Simulation summary

Task: estimate the DFT (PBE) result for Cr₂FeRuN in #123 (P = 4.5 GPa).
Answer: mean density of states in a window of roughly ±0.2 eV centred on E_F 1.237 states/eV per atom